Computed values

1. CoCu [C2/m]: vdW-DF-cx calculated band gap 0.0 eV
2. FeCrSi2 [P2_1]: DFT (PBEsol) lattice constant a 4.493 Å, lattice constant b 4.456 Å, lattice constant c 4.495 Å, density 6.054 g/cm³, mean distance to the nearest neighbour 2.274 Å, β of the conventional cell 90.87 °
3. Ga4AlIn3P8 [Pm]: DFT (PBE) calculated band gap 1.2 eV
4. BaMg2N2, (110)-cut slab, film thickness ~11 Å, plane indexed on the ordered lattice: PBE+D3(BJ) density of states within about 0.2 eV of the Fermi level 0.092 states/eV per atom